zirconium diiodide (#160)
functional: diffusion Monte Carlo on cohesion (with LDA's fixed nodes)
cohesive energy E_coh from diffusion quantum Monte Carlo: 3.97 eV/atom

matlockite (PbClF) (P4/nmm)
functional: diffusion Monte Carlo on cohesion (with LDA's fixed nodes)
cohesive energy E_coh from diffusion quantum Monte Carlo: 3.74 eV/atom

layered α-lithium aluminate
functional: diffusion Monte Carlo on cohesion (with LDA's fixed nodes)
cohesive energy E_coh from diffusion quantum Monte Carlo: 5.67 eV/atom

Al2Be9As8 (#81)
functional: diffusion Monte Carlo on cohesion (with LDA's fixed nodes)
cohesive energy E_coh from diffusion quantum Monte Carlo: 3.39 eV/atom

boron carbide (#8)
functional: diffusion Monte Carlo on cohesion (with LDA's fixed nodes)
cohesive energy E_coh from diffusion quantum Monte Carlo: 6.49 eV/atom
measured: B4C (R-3m): cohesive energy = 6.26 eV per atom

KClF2 (#140)
functional: diffusion Monte Carlo on cohesion (with LDA's fixed nodes)
cohesive energy E_coh from diffusion quantum Monte Carlo: 2.57 eV/atom

chlorine monofluoride (#14)
functional: diffusion Monte Carlo on cohesion (with LDA's fixed nodes)
cohesive energy E_coh from diffusion quantum Monte Carlo: 1.31 eV/atom

3R-ZrCl2 (R3m)
functional: diffusion Monte Carlo on cohesion (with LDA's fixed nodes)
cohesive energy E_coh from diffusion quantum Monte Carlo: 4.84 eV/atom

zirconium triselenide (#11)
functional: diffusion Monte Carlo on cohesion (with LDA's fixed nodes)
cohesive energy E_coh from diffusion quantum Monte Carlo: 4.69 eV/atom

Rb2SF6 (#12)
functional: diffusion Monte Carlo on cohesion (with LDA's fixed nodes)
cohesive energy E_coh from diffusion quantum Monte Carlo: 3.27 eV/atom

SbTeCl (#156)
functional: diffusion Monte Carlo on cohesion (with LDA's fixed nodes)
cohesive energy E_coh from diffusion quantum Monte Carlo: 2.57 eV/atom

monoclinic arsenic triselenide
functional: diffusion Monte Carlo on cohesion (with LDA's fixed nodes)
cohesive energy E_coh from diffusion quantum Monte Carlo: 2.81 eV/atom
measured: As2Se3 (phase not stated): cohesive energy = 2.93 eV per atom (heats of formation)

AlKRb2P2 (#72)
functional: diffusion Monte Carlo on cohesion (with LDA's fixed nodes)
cohesive energy E_coh from diffusion quantum Monte Carlo: 2.75 eV/atom

beryllium arsenide (#122)
functional: diffusion Monte Carlo on cohesion (with LDA's fixed nodes)
cohesive energy E_coh from diffusion quantum Monte Carlo: 3.32 eV/atom

ScCa3As3 (#161)
functional: diffusion Monte Carlo on cohesion (with LDA's fixed nodes)
cohesive energy E_coh from diffusion quantum Monte Carlo: 3.91 eV/atom

ScLiRb2Cl6 (#225)
functional: diffusion Monte Carlo on cohesion (with LDA's fixed nodes)
cohesive energy E_coh from diffusion quantum Monte Carlo: 3.84 eV/atom